Simulation summary

| formula | system | theory | remark | forward barrier [eV] | reverse barrier [eV] | reaction energy (final less initial state) [eV] |
|---|---|---|---|---|---|---|
| oxygen vacancy (V_O) close to the interface between amorphous Al₂O₃ and amorphous In₃GaZn₂O₈ | 1.3 Å into the amorphous In3GaZn2O8 from interface 1, total charge +1, reaction: H in the O vacancy → the vacancy + H on a nearby anion | HISS | one path at one site in one model; not checked against measurements | 1.58 | 1.10 | 0.49 |
| near-interface V_O, amorphous HfO₂ on 1L WS₂ | 6.1 Å into the amorphous HfO2 from interface 1, total charge +1, reaction: H in the O vacancy → the vacancy + H on a nearby anion | r²SCAN+rVV10 | one path at one site in one model; not checked against measurements | 2.75 | 0.23 | 2.52 |